Simulation summary

Task: estimate the r²SCAN+rVV10 result for an N atom (bonded to N, and to 3 Co of the surface) of intact adsorbed N2O on clean Co(0001) surface (surface concentration Γ = 1.19 nm⁻²) (remark: at best metastable, as a reacted form is lower).
Answer: interatomic distance between bonded N atoms 1.30 angstrom, minimum adsorbate–substrate bond length d(N–Co) 1.87 angstrom, longest adsorbate–surface N–Co bond 2.00 angstrom and height h above the top non-H atom of the adsorbate-free slab 1.3 angstrom

Task: estimate the r²SCAN+rVV10 result for an N atom (bonded to N and O) of intact adsorbed N2O on hydroxylated monoclinic ZrO2(-111), with 4.5 bridging OH per nm² (coverage 0.75 per nm²).
Answer: interatomic distance between bonded N atoms 1.12 angstrom, nitrogen–oxygen bond length 1.19 angstrom and height h above the top non-H atom of the adsorbate-free slab 1.5 angstrom